DFT results

crystal & symmetry & system & method & calculated smallest direct gap [eV] \\
\hline
sodium lithium bismuth iodide NaLi$_{2}$BiI$_{6}$ & R3 & -1.5% biaxial strain in the (0001) plane & DFT-LDA & 2.604 \\